{"compound": "monoclinic SnGe3Se4", "space_group": "Cm", "method": "DFT-PBEsol", "mean distance from the Se site to its 6 nearest neighbours [Å]": 2.843}